At the GFN1-xTB (tight binding) level, ordered Ge₀.₅Si₂.₅C [Pmm2] (ε_[100] = +3.6%, uniaxial) (remark: without LO-TO splitting) shows a highest zone-center phonon frequency of 541 cm⁻¹.
At the HISS level, Sr₃Ga₂O₆ [I4/mmm] shows a volume of 13.4 Å³ per atom.
According to HSE06, LaSi₅ [Immm] has a computed band gap of 0.00 eV. When LaSi5 (α) is measured, the band gap is 0 eV (a metal, no gap).
According to r²SCAN, Zr₃Ga [Pm3̄n] has a volume of 20.8 Å³ per atom.
At the PBEsol level, CaBr₂Cl₂ [P1̄] shows a mean electronic relative permittivity of 4.084 and a long-wavelength refractive index (mean over directions) of 2.021.
At the PBEsol level, PdNiCuIn [I4̄m2] shows a resistivity at 300 K of 4.0 μΩ cm.
According to AK13, Sb2Sc2Se3STe2 [Cm] has a hole mass (harmonic mean over directions) of 0.631 m_e.
At the PBEsol level, Cs₂KLa₃Te₅Se [P1] shows a transverse speed of sound in a polycrystal of 1.701 km/s and an elastic Debye temperature of 165.5 K.
At the r²SCAN level, CuZnGa [P-62m] (on the lattice of IrZnGa) shows a mean distance to the nearest neighbour of 2.569 Å and a mean distance from the Cu site to its 11 nearest neighbours of 2.691 Å.
According to HSE06+D3(BJ), Hf₂ZrS₂Se₄ [C2/m] ((001)-plane biaxial strain: -3%, cell clamped out of plane) has a computed smallest direct gap of 0.891 eV, an energy relative to the unstrained cell of 15.57 meV/atom and a mean in-plane stress, positive in tension of -3.938 GPa.
According to N12, AuBiS₂ [R3̄m] (+1.5% (0001) biaxial strain) has an energy relative to the unstrained cell of 1.606 meV/atom and a mean in-plane stress, positive in tension of 0.737 GPa.
According to AM05, NbCr₃C₄ [Pm3̄m] (remark: doubtful: it includes the strain energy of another functional's geometry) has a formation energy of 0.07 eV per atom.